When orthorhombic Sn2SeS (Pmn21, no. 31) is calculated with r2SCAN+rVV10, the formation enthalpy is -0.50 eV/atom. When orthorhombic BeAs2 (C2221, no. 20) is calculated with HSE06, on the structure from r2SCAN, the optical dielectric constant ε∞ calculated with HSE06 is 8.81. When orthorhombic Al3AsSe2S (Amm2, no. 38) is calculated with DFT-HSE06, the calculated min. direct gap is 2.90 eV. When HgSb2O6 (P-31m) is calculated with DD-r2SCANH with spin-orbit coupling, the calculated energy band gap is 2.95 eV. When tetragonal HfBa2S4 (I4/mmm, no. 139) is calculated with DFT-r2SCAN, the calculated energy band gap is 1.18 eV. When orthorhombic AlBiS3 (Ama2, no. 40) is calculated with r2SCAN+rVV10, the mean conduction-band effective mass parallel to the layers is 0.77 m0. When cubic Ag7BaO8 (Pm-3, no. 200) is calculated with DFT-r2SCAN, the mean atomic volume is 13.8 Å³/atom. When hexagonal Pt2YKAs2 (P63/mmc, no. 194) is calculated with DFT-PBEsol, the total magnetic moment per atom is 0.00 Bohr magnetons per atom. When rhombohedral VNbK2O6 (R3m, no. 160) is calculated with DFT-r2SCAN, the formation enthalpy is -2.59 eV/atom. When orthorhombic YSiH (Cmcm, no. 63) is calculated with DFT-r2SCAN, the ρ(300 K) is 18.5 μΩ cm. We ran DFT-HSE06 on rhombohedral RhGaAc2O6 (R-3, no. 148) and found that its calculated min. direct gap is 2.76 eV. When tetragonal Ti2BiKO6 (I4mm, no. 107) is calculated with r2SCAN with spin-orbit coupling, the r²SCAN band gap including spin–orbit coupling is 2.84 eV. Measurements on K0.5Bi0.5TiO3 (alloy, P4mm) find an optical gap of 3.01 eV (ceramic, direct, (αhν)^2 plot, UV-visible Tauc plot).